Simulation summary

Q: What does PBEsol on HSE06 geometries give for Hg on Ga's site in wurtzite GaN (space group P63mc) (charge 0, spin 1/2, about Cs symmetry, nucleus: Ga with 4 N at 1.94 to 1.95 Å, 1.95 Å from the atom with the most spin) (remark: the isotropic part lacks core polarization)?
A: The isotropic hyperfine parameter a(⁶⁹Ga) is -47.8 MHz and the anisotropic part (A∥ − a$_{iso}$)/2 of the ⁶⁹Ga hyperfine interaction is 1.95 MHz.

Q: What does r²SCAN on HSE06 geometries give for a substitutional tin impurity at the gallium site adjacent to a substitutional calcium impurity at the gallium site in beta-gallium oxide (charge +1, spin 1/2, on the Ga site with 6 O at a mean 2.00 Å and the Ga site with 6 O at a mean 2.00 Å, about C1 symmetry, nucleus: Ga with 6 O at 1.93 to 2.06 Å, 2.06 Å from the atom with the most spin) (remark: the isotropic part lacks core polarization; in a test radical the isotropic part was over 25% off the all-electron value)?
A: The isotropic hyperfine parameter a(⁶⁹Ga) is -44.9 MHz and the anisotropic part (A∥ − a$_{iso}$)/2 of the ⁶⁹Ga hyperfine interaction is -0.57 MHz.